Compound & Case & Theory & Remark & Result \\
\hline
Si dangling bond (three Si back bonds) near the interface of La-doped HfO2/SiO2/Si(001) & d = 0.7 Å into Si, interface 1: upper Si(001)/SiO2 & HSE06 hybrid DFT & one site in one model; this method failed its lab check & vertical level above valence band of Si (charge +1 to 0) 0.29 eV; relaxation energy after the vertical transition (charge +1 to 0) 0.27 eV; mass-weighted displacement ΔQ between the charge states (+1/0) 3.2 amu^½ Å \\
interstitial H near the Si4O5N2/Si(001) interface & distance to interface 1 = 0.5 Å, in a-Si4O5N2, CN(Si) = 1 at q = +1, CN(Si) = 1 at q = -1 & HSE06 hybrid DFT & one site in one model; one charge is only metastable; includes a wider rearrangement of the stack; a lower state of another sort isn't counted; the H stays a proton, with its electrons on the stack's own atoms; not converged with the cell's size; this method missed its lab check; includes rebonding & vertical level above valence band of Si (charge 0 to +1) -0.08 eV; relaxation energy after the vertical transition (charge 0 to +1) 1.25 eV; mass-weighted displacement ΔQ between the charge states (+1/0) 15.4 amu^½ Å \\
SiO2 on Si(001) (model 4) & Si dangling bond (backed by three Si, a model of the Pb1 centre) near the interface, 0.8 Å into the Si from interface 2 & HSE06 hybrid DFT & one site in one model; one charge is only metastable; this method failed its lab check & vertical level above valence band of Si (charge +1 to 0) 0.25 eV; relaxation energy after the vertical transition (charge +1 to 0) 0.32 eV; vertical level above valence band of Si (charge 0 to +1) -0.26 eV; relaxation energy after the vertical transition (charge 0 to +1) 0.19 eV; mass-weighted displacement ΔQ between the charge states (+1/0) 2.6 amu^½ Å \\
missing O atom near the interface of a HfO2 film on Si(001) & HfO2/Si(001) interface 1 (upper Si face), 0.3 Å into the a-HfO2, site coordinated by 1 Hf and 2 Si & HSE06 hybrid DFT & one site in one model; one charge is only metastable; the defect moves or rebonds away from this site; a nearby site is lower; this method missed its lab check; includes rebonding & vertical level above valence band of Si (charge +1 to 0) 1.04 eV; mass-weighted displacement ΔQ between the charge states (+1/0) 19.5 amu^½ Å \\
interstitial H near the Si3N4/Si(001) interface & 0.3 Å from interface 2 into the Si, q = +1: bonded to 1 N, q = -1: bonded to 1 Si & HSE06 hybrid DFT & one site in one model; a metastable level; the H stays a proton, with its electrons on the stack's own atoms; this method missed its lab check; includes rebonding & vertical level above valence band of Si (charge 0 to +1) 0.26 eV; relaxation energy after the vertical transition (charge 0 to +1) 0.59 eV; mass-weighted displacement ΔQ between the charge states (+1/0) 5.6 amu^½ Å \\
missing N atom near the interface of a Si2N2O film on Si(001) & layer: amorphous Si2N2O, distance from interface 2: 0.7 Å, bonded atoms: 3 Si & HSE06 hybrid DFT & one site in one model; one charge is only metastable; the defect moves or rebonds away from this site; this method missed its lab check; includes rebonding & vertical level above valence band of Si (charge 0 to +1) 0.10 eV; relaxation energy after the vertical transition (charge 0 to +1) 1.21 eV; mass-weighted displacement ΔQ between the charge states (+1/0) 9.9 amu^½ Å \\